IrZnGa2 [P42/mnm, No. 136] by DFT (r2SCAN) => G 70 GPa, Young's modulus E 177 GPa
Mg2ZnP2 [P3m1] by DFT (r2SCAN) => theoretical density 3.21 g/cc, formation energy with respect to competing phases 14 meV per atom, cohesive energy 2.98 eV/atom
Lu4B6O15 [R3, No. 146] by DFT (r2SCAN) => E_form -3.05 eV/atom
CaCo4(112) slab [I4/mmm, No. 139] by DFT (r2SCAN) => work function Φ 3.84 eV
Co3Ge2 [Pnma, No. 62] by DFT (r2SCAN) => E_form -0.03 eV/atom
Mg3Ga2Te4 [I41/amd] by r²SCAN+rVV10 => theoretical density 4.22 g/cc, formation energy with respect to competing phases 30 meV per atom, cohesive energy 3.14 eV/atom
spinel MgZr2S4 by DFT (r2SCAN) => theoretical density 3.68 g/cc, formation energy with respect to competing phases 87 meV per atom, cohesive energy 5.28 eV/atom, total DOS at the Fermi energy 0.53 per eV per atom
Y9HgTaMo5O32 [P2, No. 3] by DFT (r2SCAN) => E_form -3.03 eV/atom